DFT results

formula  system  method  remark  log10 of the backward rate constant in s⁻¹, including ZPE correction, at 125 °C  log10 of the backward rate constant in s⁻¹, including ZPE correction, at 400 °C
V_O near the interface of SiO2 on Si0.5Ge0.5(001), Si0.5Ge0.5 lattice-matched in plane to Si  5.7 Å into the amorphous SiO2 from interface 1, total charge +1, reaction: Si-H-Si → Si-Si + H on a nearby anion  HSE06 + transition-state theory with a kT/h prefactor  one path at one site in one model; the products have a lower arrangement; not checked against measurements  -4.4  2.9